First-principles data

DFT (LDA) gives intermetallic Au2CuSn3 in Cm, #8 ((010) in-plane biaxial strain of -2%) (remark: doubtful) a DOS within ~0.4 eV of EF of 0.365 states/eV per atom.

DFT-r2SCAN gives lead hafnium niobium oxide (Pb3HfNb2O9) in Cmmm, #65 a DOS within ~0.4 eV of EF of 0.305 states/eV per atom.

DFT (LDA) predicts that Sb3B5N8 in P3m1 has a DOS within ~0.4 eV of EF of 0.078 states/eV per atom.

DFT-r2SCAN predicts that Ta3AlC2 in P63/mmc (+3.6% biaxial strain in the (0001) plane, other dimensions held) has a DOS within ~0.4 eV of EF of 0.275 states/eV per atom, a ΔE vs. the undeformed cell of 58.12 meV per atom and an average in-plane normal stress (+ tensile, − compressive) of 17.53 GPa.

BLYP gives hafnium tungsten vanadium oxide (Hf2WVO8) in Cmmm, #65 ((100) in-plane biaxial strain of +2%) a DOS within ~0.4 eV of EF of 0.489 states/eV per atom, an electron spin polarization in an energy window around EF of 47.94 % and a highest spin magnetic moment among all atomic sites of 2.266 μB.

DFT-PBEsol predicts that In2Al4NSb5 in P3m1 has a DOS within ~0.4 eV of EF of 0.154 states/eV per atom.

DFT-PBEsol predicts that HfTi4S3Se7 in P3m1, #156 ((0001) in-plane biaxial strain of +2.4%) has a DOS within ~0.4 eV of EF of 0.266 states/eV per atom.

DFT-PBE predicts that vanadium dioxide in I4/m, #87 (spin-paired calculation) (remark: doubtful: the average over energy may be far from the value at the Fermi level itself, and can even change the other way) has a DOS within ~0.4 eV of EF of 0.957 states/eV per atom.

DFT-PBEsol gives Ta3Ti5Si8 in Pmm2 a DOS within ~0.4 eV of EF of 0.598 states/eV per atom.

DFT-PBE gives TaNbVN3 in P-6m2 (P-6m2 order with 14% unlike pairs) a DOS within ~0.4 eV of EF of 0.151 states/eV per atom and an energy relative to the ordered P3m1 structure of -0.149 meV per atom.

DFT-PBE predicts that TaVS5 in P2/m (at 2 GPa) has a DOS within ~0.4 eV of EF of 0.467 states/eV per atom.

DFT-r2SCAN gives Ni8GeSi7 in Cm, #8 a DOS within ~0.4 eV of EF of 0.272 states/eV per atom.